DFT results

RhCu3 (Pmm2) by rMS-RPBEl (remark: doubtful: it includes the strain energy of another functional's geometry) → ΔEf 0.06 eV per atom
RbSnSb (R3m) by PET-MAD-S 1.6 (machine-learned potential) → ΔEf -0.45 eV per atom